| Formula | Symmetry | Case | Theory | Remark | Result |
|---|---|---|---|---|---|
| Ti2CrIr2CuGa2 | P-4m2 | P-4m2 order with 67% unlike pairs | BEEF-vdW | - | density of states within about 0.4 eV of the Fermi level 0.513 states/eV per atom |
| Zr$_{2}$WAu | P4/mmm, #123 | - | vdW-DF3-opt2 | - | calculated band gap 0.00 eV |
| Ag$_{3}$In | I4/mmm, #139 | +1.6% [001] uniaxial strain | r²SCAN | - | density of states within about 0.2 eV of the Fermi level 0.289 states/eV per atom; mean Fermi velocity 12.84 10⁵ m/s; energy relative to the unstrained cell 0.591 meV/atom; uniaxial stress, positive in tension 0.478 GPa |
| Ge$_{2}$H$_{12}$B$_{2}$N$_{2}$ | P2$_{1}$/c, #14 | - | vdW-DF3-opt1 | doubtful: it includes the strain energy of another functional's geometry | formation energy -0.18 eV per atom |
| CoCu$_{2}$ | P$\bar{3}$m1, #164 | +3% biaxial strain in (0001), no Poisson relaxation | LDA | - | net magnetic moment 0.50 μB per atom |
| W$_{4}$NiRhAl$_{6}$ | P$\bar{3}$m1, #164 | - | r²SCAN | - | formation energy -0.35 eV per atom |
| Ca$_{2}$ZrTiO$_{6}$ | P4/mmm, #123 | - | GW (G0W0@r2SCAN) | - | onset of strong absorption (10 per μm) 5.035 eV; reflectance at 589 nm 12.29 %; refractive index at 589 nm 2.079; extinction coefficient at 589 nm 0.000; refractive index at 193 nm 2.091; extinction coefficient at 193 nm 1.051 |
| Cu$_{5}$AuAgIn$_{5}$ | Cm, #8 | - | PBEsol | - | volume 18.1 Å³ per atom |
| La3FeIn | Pm-3m | - | r²SCAN | - | density of states within about 0.2 eV of the Fermi level 0.865 states/eV per atom; shear modulus (Hill average) 23.99 GPa; Young's modulus (Hill average) 62.03 GPa; elastic constant C11 81.57 GPa; elastic constant C12 34.02 GPa; elastic constant C44 24.14 GPa |
| Nb$_{2}$PdSe$_{4}$ | C2/m, #12 | - | PBEsol+DMFT | - | largest lasting moment of a d shell in the paramagnet 0.145 μB; largest instantaneous moment of a d shell 1.692 μB; mass enhancement of the quasiparticles 1.124 |
| MnPt6In | P4/mmm | +1.8% shear strain between [110] and [001] | WC | - | density of states within about 0.2 eV of the Fermi level 0.796 states/eV per atom; spin polarisation near the Fermi level 14.06 %; largest spin moment on one atom 3.602 μB |
| BaTiS$_{4}$ | C2/c, #15 | (100) in-plane biaxial strain of -2% | MACE-MPA-0 (machine-learned potential) | - | energy relative to the unstrained cell 4.323 meV/atom; mean in-plane stress, positive in tension -1.289 GPa |